When the Y(Zr)–Al(Zr) pair in monoclinic ZrO2 (charge -1, spin 1/2, about C1 symmetry, nucleus: Zr with 7 O at 2.03 to 2.33 Å, 3.72 Å from the atom with the most spin) is calculated with DD-PBE0 on HSE06 geometries (remark: this charge is never the stable one; the isotropic part lacks core polarization), the b(⁹¹Zr) (axial hf coupling, A∥ = a + 2b) is -1.22 MHz. When Si on Hf's site next to a vacancy of O in HfZrO4 (space group Pc) (polar orthorhombic phase, Hf and Zr in alternate (001) planes, charge +1, spin 1/2, on the O site with 2 Hf and 2 Zr at a mean 2.19 Å, about C1 symmetry, nucleus: Zr with 6 O at 2.06 to 2.27 Å, 3.4 Å from the atom with the most spin) is calculated with r2SCAN on HSE06 geometries (remark: hardly checked against measurements for such a metal; this charge is never the stable one; the orbital term is left out, and may be large; the isotropic part lacks core polarization; in a test radical the isotropic part was over 25% off the all-electron value), the b(⁹¹Zr) (axial hf coupling, A∥ = a + 2b) is -8.44 MHz.